Calculated properties

| compound | symmetry | system | theory | remark | formation energy [eV] |
|---|---|---|---|---|---|
| VNi2PO7 | Cm | neutral nickel monovacancy, 33-atom cell, from the pure elements | DFT-LDA | doubtful: it includes the strain energy of another functional's geometry | 1.4 |
| Sc5AsTe5 | C2/m | neutral Sc vacancy (site 3 of 3), 33-atom cell, from the pure elements | SevenNet-l3i5 (machine-learned potential) | - | 1.8 |
| Pb2GeBr6 | P-31m | neutral interstitial argon atom, 27-atom cell, from the pure elements | HSE06 hybrid DFT | doubtful: it includes the strain energy of another functional's geometry | 1.2 |
| Ga4InP3As2 | I-4m2 | neutral phosphorus monovacancy (site 2 of 2), 30-atom cell, from the pure elements | r²SCAN+rVV10 | - | 4.0 |
| Mg3Pd12Al | P4/mmm | neutral Mg vacancy (site 1 of 2), 32-atom cell, from the pure elements | PET-OMat-S (machine-learned potential) | - | 3.1 |
| Ti3WSi8 | C222 | neutral Si vacancy (next to 5 Si, 3 Ti and 2 W), 24-atom cell, from the pure elements | DFT (PBEsol) | - | 2.4 |
| MnAt2 | C2/m | neutral interstitial copper atom, 36-atom cell, At-rich | r²SCAN+rVV10 | doubtful | 2.5 |
| Fe8Sc3Mg | R3m | neutral magnesium antisite on the scandium site (next to 12 Fe, 1 Mg and 3 Sc), 36-atom cell, from the pure elements | r²SCAN+rVV10 | doubtful: it includes the strain energy of another functional's geometry | 1.2 |
| Rh3Ge2 | P-3m1 | neutral Rh vacancy (12-fold site), 30-atom cell, Ge-rich | r²SCAN+SOC | doubtful: it includes the strain energy of another functional's geometry | 0.6 |
| SnZrMg2O6 | R3 | neutral magnesium monovacancy (site 2 of 2), 40-atom cell, from the pure elements | DFT (PBEsol) | - | 8.7 |
| RuMgLi2O4 | P2/m | neutral oxygen monovacancy (next to 3 Li, 1 Mg and 2 Ru), 32-atom cell, from the pure elements | MACE-MPA-0 (machine-learned potential) | - | 3.5 |
| Pt6TiY | P4/mmm | neutral platinum monovacancy (next to 8 Pt, 2 Ti and 2 Y), 32-atom cell, from the pure elements | r2SCAN meta-GGA | - | 2.0 |
| Au9AgIn2 | P4/mmm | neutral Au vacancy (site 4 of 4), 24-atom cell, from the pure elements | DFT (PBEsol) | - | 0.5 |
| Ta4SiC2 | Cmcm | neutral H interstitial, 42-atom cell, from the pure elements | DFT (PBEsol) | - | 0.2 |
| Ni4Sc3Ge2Si2 | Immm | neutral germanium antisite on the silicon site, 33-atom cell, from the pure elements | HSE06 hybrid DFT | doubtful: it includes the strain energy of another functional's geometry | 0.4 |
| GaNbF6 | R-3 | neutral fluorine monovacancy, 32-atom cell, from the pure elements | DFT (PBEsol) | - | 4.5 |
| Al2Ga2BAs5 | R3m | neutral boron antisite on the gallium site (site 1 of 2), 40-atom cell, from the pure elements | r2SCAN meta-GGA | - | 1.6 |
| Al3InPSb3 | Pmm2 | neutral antimony monovacancy (site 2 of 3), 32-atom cell, from the pure elements | PBEsol+D3 | doubtful: it includes the strain energy of another functional's geometry | 2.4 |
| Zn4Cu3Ag | P4/mmm | neutral zinc antisite on the copper site (site 3 of 3), 32-atom cell, from the pure elements | DFT (PBEsol) | - | 0.2 |
| SrLaAuSTe2 | Cmcm | neutral La-on-Au antisite, 36-atom cell, from the pure elements | r2SCAN meta-GGA | - | -0.4 |
| Al4CuTi5 | P4/mmm | neutral copper monovacancy, 40-atom cell, from the pure elements | r2SCAN meta-GGA | - | 1.8 |
| In5AlPSb5 | P1 | neutral O interstitial, 36-atom cell, from the pure elements | DFT-LDA | doubtful: it includes the strain energy of another functional's geometry | -2.4 |
| Mo13W3 | Amm2 | neutral molybdenum monovacancy (site 2 of 7), 32-atom cell, Mo-rich | PET-MAD-S 1.6 (machine-learned potential) | - | 2.9 |
| CaMg2Ti2O7 | Imm2 | neutral Ti vacancy, 24-atom cell, from the pure elements | r²SCAN+rVV10 | - | 15.3 |